Computed values

According to DFT-PBEsol, VMoO5 (vanadyl molybdate) (P4/n) has an E_form of -2.2 eV per atom.